When Li₂BiSbO₆ [#83] is calculated with MACE-MPA-0 (machine-learned potential), the elastic stiffness constant C44 is 46.83 GPa, the Poisson's ratio (Hill) is 0.298, the polycrystalline longitudinal elastic wave velocity vl is 5.848 km s⁻¹, the polycrystalline shear wave velocity is 3.138 km s⁻¹ and the Debye temperature from elastic constants is 450.1 K. When Mn2Co2N [Cmmm] (+1.5% uniaxial strain along [100], other dimensions held) is calculated with GGA-PBE (remark: doubtful), the spin polarization around the Fermi energy is 21.31 %.